Calculated properties

With r2SCAN, we obtain for Mg2CoRhSb2 (Ibam) an elastic constant C<sub>44</sub> of 28.2 GPa, an elastic constant C<sub>55</sub> of 57.3 GPa and an elastic constant C<sub>66</sub> of 27.2 GPa.